Calculated properties

Within r²SCAN+D3(BJ), CsRbCdZrO4 (I-4) (remark: doubtful: the cell and its end members may not have kept one structure) is found to have a mixing energy relative to Rb2CdZrO4 and Cs2CdZrO4 in the I-4 structure of 15.58 meV per atom.